DFT results

cubic Nb (Im-3m), impurity-diffusion jump of one platinum atom into a neighboring niobium vacancy, jump vector (0.5, 0.5, 0.5) in fractional coordinates, jump length 2.86 Å
functional: LAK + a wind-force scattering model
remark: the same calculation in r2SCAN missed its lab check; its sign is often wrong in transition metals
electron-wind coefficient K, the wind's effective charge times the resistivity (negative if pushed along the electron flow) (current along the jump): 70 μΩ cm

bare Al(111) surface, reaction MoO2Cl2 → MoO2Cl* + Cl* (dissociative adsorption), 1.10 nm² slab cell
functional: rev-vdW-DF2//r2SCAN+rVV10
remark: not checked against measurements; a structure isn't fully relaxed
reaction energy (from the separated reactants to the product): -2.16 eV

F in place of one Mo atom in the top plane of the Mo(100) surface, F relaxes off the site
functional: rev-vdW-DF2
remark: this method missed its lab check on pure metals; metastable, as the impurity lies lower away from the site
substitution energy (F taken from gaseous HF minus ½ H2, Mo returned to solid Mo): -0.49 eV
segregation energy (from the like site 4.6 Å deep, negative if this site is favored): -4.51 eV

Si2H6 adsorbate on monoclinic HfO2(001) bearing 7.6 bridging F per nm² from fluorination, molecular adsorption, coverage 0.95 nm⁻²
functional: rev-vdW-DF2//r2SCAN+rVV10
remark: not checked against measurements; one of several forms of this termination; the surface is metastable, as it has a lower form
adsorption energy (negative if bound): -0.50 eV